crystal; symmetry; system; functional; remark; result
monoclinic Sc6GeS5; C2/m; Se_{S} center (site 3 of 3), 1 of 20 replaced; HSE06 hybrid DFT; -; substitutional energy 0.55 eV
hexagonal Mg4Zn3; P6/mmm; Cd_{Mg} center (14-fold site), 1 of 24 replaced; HSE06 hybrid DFT; doubtful: it includes the strain energy of another functional's geometry; substitutional energy 0.03 eV
AgPb2ClBr4; C2/m; Sn substituting for Pb, 1 in 6; SCAN+rVV10; -; "calculated largest spacing between adjacent energy levels near the Fermi level 2.247 eV; calculated E_LUMO − E_HOMO 2.247 eV"
orthorhombic Ru2AlP; Cmcm; -; GGA-PBEsol; without LO-TO splitting; highest Γ-point phonon frequency 476 cm^-1
Y4AsSe3; Cmmm; neutral Se vacancy (site 2 of 2), 32-atom cell, from the pure elements; r2SCAN+SOC; doubtful: it includes the strain energy of another functional's geometry; formation enthalpy 4.42 eV
orthorhombic Rb2PdPtO4; Amm2; (010) surface plane, 12.1 Å thick; v2-sregTM; -; work function Φ 3.64 eV
triclinic Ti13Ni2; P-1; (010) surface plane, 12.8 Å thick; r2SCAN meta-GGA; -; "mean nearest-neighbor separation 2.542 angstrom; distance between the top and bottom atomic planes of the slab 11.98 angstrom; minimum atomic pair distance r_min 2.388 angstrom"
tetragonal MgAuZn2; I-4m2; (100) surface plane, 12.2 Å thick; r2SCAN meta-GGA; -; surface energy σ 1.00 J m-2
cubic Ba2ZrMnO6; Fm-3m; -; DD-RSH-CAM; not the ground state; net magnetization 0.30 μB per atom
trigonal Ti6Al2O; P-3m1; -; GGA-PBEsol; -; lowest zone-center optical phonon frequency (negative if imaginary) 83.14 cm^-1
Mo2C; P-31m; Pb substituting for Mo, 1 in 18; r2SCAN meta-GGA; -; density of electronic states g(E) within roughly 0.4 eV on either side of the Fermi level 0.572 states/eV per atom
rhombohedral SrCuBi; R3m; (11-20) surface plane, 9.1 Å thick; r2SCAN meta-GGA; -; surface energy σ 0.68 J m-2
OsO2Cl2; -; neutral Os_{Cl} center in a sheet, 20-site supercell, all Δμ = 0 relative to the elemental phases; r2SCAN+SOC; doubtful; formation enthalpy 4.05 eV
tetragonal TaNb14Sn; P4/mmm; -; GGA-PBEsol; -; density of electronic states g(E) within roughly 0.4 eV on either side of the Fermi level 1.130 states/eV per atom
trigonal KMgSbCl6; P312; (11-20) surface plane, 10.0 Å thick; r2SCAN meta-GGA; -; surface energy σ 0.18 J m-2
monoclinic KCaBrI2; P21/m; (010) surface plane, 9.2 Å thick; r2SCAN meta-GGA; -; electron affinity χ 1.91 eV
Ca4H3F5; P-43m; -; GGA-PBEsol; -; volume 13.2 Å³/atom
monoclinic Zr4Co3NiSi4; Pm; -; MS-PBEl; -; calculated band gap E_g 0.00 eV
rhombohedral Ag3Cu7; R-3m; Mg_{Ag} center (next to 9 Ag and 3 Cu), with 16.7% magnesium; GGA-PBEsol; -; density of electronic states g(E) within roughly 0.4 eV on either side of the Fermi level 0.295 states/eV per atom
orthorhombic Tl2LiAgIBrCl2; Pmm2; -; B3PW91; -; calculated band gap E_g 3.37 eV
orthorhombic Mo2VReTe8; Pmm2; -; r2SCAN+rVV10; -; "density of electronic states g(E) within roughly 0.4 eV on either side of the Fermi level 0.310 states/eV per atom; DOS spin polarization near E_F -2.18 %; highest spin magnetic moment among all atomic sites 1.274 Bohr magnetons"
monoclinic Ta6Nb; C2/m; -; GGA-PBEsol; -; volume 17.6 Å³/atom
SnSiS2Te2; P21; -; LAK; doubtful: it includes the strain energy of another functional's geometry; E_form -0.34 eV/atom
TaMn2S6; C2/m; sheet, 2 layers; r2SCAN meta-GGA; -; "density of electronic states g(E) within roughly 0.2 eV on either side of the Fermi level 0.375 states/eV per atom; DOS spin polarization near E_F -51.26 %; highest spin magnetic moment among all atomic sites 2.824 Bohr magnetons"
tetragonal Rh3Cu; I4/mmm; (100) surface plane, 3.7 Å thick; HSE06 hybrid DFT; -; calculated band gap E_g 0.00 eV
tetragonal LaYO2Te; I4mm; Sb_{Te} center, 1 of 5 replaced; r2SCAN+D3(BJ)-ATM; -; "total spin moment m_s of the cell 1 Bohr magnetons; highest spin magnetic moment among all atomic sites 0.325 Bohr magnetons"
tetragonal SrLa4Pt4; I4/m; (100) surface plane, 19.1 Å thick; r2SCAN+D3(BJ); -; work function Φ 2.92 eV
spinel MgV2O4; -; Ca_{V} center, with 12.5% calcium; GGA-PBEsol; not the ground state; "density of electronic states g(E) within roughly 0.4 eV on either side of the Fermi level 0.561 states/eV per atom; DOS spin polarization near E_F 84.92 %; total spin moment m_s of the cell 12.95 Bohr magnetons; highest spin magnetic moment among all atomic sites 1.573 Bohr magnetons"
orthorhombic Ni13Au3; Amm2; Pt_{Au} center (next to 2 Au and 10 Ni), 1 of 6 replaced; GGA-PBEsol; -; "unit-cell parameter a 7.100 angstrom; unit cell dimension b 7.206 angstrom; unit-cell parameter c 7.288 angstrom; average distance from the dopant site to its 12 nearest neighbors 2.568 angstrom; volumetric strain based on volume per atom -0.449 %"
orthorhombic Y4AsTe3; Cmmm; neutral N_{i} center, 32 atoms/cell; r2SCAN meta-GGA; -; largest host-atom relaxation distance 0.348 angstrom
Co2PtNi; P4/mmm; neutral Co-on-Ni antisite, 32-atom cell; GGA-PBEsol; -; "density of electronic states g(E) within roughly 0.4 eV on either side of the Fermi level 1.168 states/eV per atom; DOS spin polarization near E_F -57.18 %; total spin moment m_s of the cell 37.97 Bohr magnetons; highest spin magnetic moment among all atomic sites 1.772 Bohr magnetons"
tetragonal Hf5RuRh4; P4/mmm; (110) surface plane, 9.3 Å thick; r2SCAN meta-GGA; -; "mean nearest-neighbor separation 2.699 angstrom; distance between the top and bottom atomic planes of the slab 7.076 angstrom; minimum atomic pair distance r_min 2.595 angstrom"